Calculated properties

Q: What does PBEsol on rescaled r2SCAN geometries give for the Mg-Mg pair (Mg on Cu's site) in Cu (Fm-3m) (108-site supercell, 3.54 Å apart, on lattice sites 3.57 Å apart, sharing 4 host neighbours) (remark: the same calculation in r2SCAN missed its lab check on indium's pairs in Cu and Ag)?
A: The binding energy (positive if they attract) is 0.030 eV.

Task: estimate the HSE06-D3(BJ) on r2SCAN+rVV10 geometries result for one S atom on free-standing graphene with a trivacancy (remark: barely checked against measurements).
Answer: binding energy (at its deepest site, against the free atom, positive if bound) 6.21 eV and energy relative to an adatom on the pristine sheet (at its deepest site) -5.68 eV

Task: estimate the r2SCAN+rVV10 result for lone calcium atom on a free-standing one-layer InSe membrane with one missing Se atom in the top face (remark: this method missed its lab check; a lower state that displaces an atom of the sheet isn't counted).
Answer: binding energy (at its deepest site, against the free atom, positive if bound) 3.31 eV, energy relative to bulk Ca (at its deepest site) -1.08 eV and energy relative to an adatom on the pristine sheet (at its deepest site) -1.90 eV

Q: What does rev-vdW-DF2 on r2SCAN+rVV10 geometries give for an isolated Se atom on free-standing pristine single-layer 1H-WS2 (remark: barely checked against measurements)?
A: The binding energy (at its deepest site, against the free atom, positive if bound) is 1.50 eV.

Q: What does PBEsol on rescaled r2SCAN geometries give for the substitutional-interstitial Al-H pair (Al on the Rh site) in Rh (Fm-3m, #225) (periodic simulation cell of 108 sites) (remark: not checked against measurements)?
A: The binding energy (of the most stable configuration found, positive if they attract) is 0.052 eV.

Task: estimate the PBEsol on rescaled r2SCAN geometries result for the substitutional-interstitial Mg-O pair (Mg on the Al site) in Al (Fm-3m, #225) (supercell of 108 sites, pair distance 4.39 Å, 1 shared host neighbour, O with 4 neighbouring Al) (remark: not checked against measurements; may not be converged with the k-mesh).
Answer: binding energy (positive if they attract) 0.029 eV

Task: estimate the HSE06+rVV10 on r2SCAN+rVV10 geometries result for single Pb atom on freestanding 1H-MoTe2 monolayer with an Te divacancy formed by removing the top and bottom Te atoms of one column (remark: the same calculation in r2SCAN+rVV10 missed its lab check).
Answer: binding energy (at its deepest site, against the free atom, positive if bound) 3.47 eV, energy relative to the free atom (at the transition state for passing through) -2.62 eV, energy relative to an adatom on the pristine sheet (at its deepest site) -2.28 eV and energy relative to an adatom on the pristine sheet (at the transition state for passing through) -1.43 eV

Q: What does RPBE-D3(0) on r2SCAN+rVV10 geometries give for one Se atom on free-standing graphene with a trivacancy (remark: barely checked against measurements)?
A: The binding energy (at its deepest site, against the free atom, positive if bound) is 4.56 eV.